DFT results

formula  symmetry  case  method  calculated direct gap Eg,dir [eV]
ordered Mg0.5Hg0.5O  R-3m, #166  +2% uniaxial strain along [1-100], other dimensions held  SCAN+rVV10  2.651
PtSnS2Se2  C2/m, #12  +0.8% uniaxial strain along [001]  rVV10  0.849
AlLuY2O6  R-3, #148  -  DFT-r2SCAN  4.746
PbCd2S2Te  I-4m2, #119  -  DFT-PBEsol  0.995